We ran DFT (LDA) on D022 titanium trialuminide and found that its density of states within about 0.4 eV of the Fermi level is 0.452 states/eV per atom.

We ran DFT (r2SCAN) on a (100) slab of Ni2ZrGe2 [P4/nmm] (3.8-Å-thick slab) and found that its density of states within about 0.2 eV of the Fermi level is 0.846 states/eV per atom.

When a (100) slab of Ti3CoSi2 [Pnnm] (12.6-Å-thick slab) is calculated with DFT-PBEsol, the net moment is 0.14 μB per atom.

When an O_i⁰ center in MnAu9Ag2 [P4/mmm] (24 atoms/cell) is calculated with HSEsol (remark: not the ground state), the net spin moment of the cell is 9.44 μB and the largest spin moment on one atom is 4.525 μB.

When a neutral Rb interstitial in RbTlClBr [P4/mmm] (32-atom cell, from the pure elements) is calculated with MS0 (remark: doubtful: it includes the strain energy of another functional's geometry), the defect formation energy is 0.46 eV.

When a (110) slab of SrScAgSeTe2 [Cmcm] (8.1-Å-thick slab) is calculated with vdW-DF3-opt2, the ionization potential is 5.06 eV.

When Lu3Ru2Al [P4/mmm] is calculated with DFT (r2SCAN), the volume is 19.5 Å³ per atom.

We ran DFT (r2SCAN) on In2MnZr2Se6 [C2/m] (remark: doubtful: the gap is so narrow that the bands may be inverted) and found that its mean electron mass is 0.62 electron masses.